Simulation summary

crystal, space group, theory, total magnetic moment per atom [Bohr magnetons per atom]
Mn₂SnO₆, P4₂/mnm, r2SCAN+U, 0.00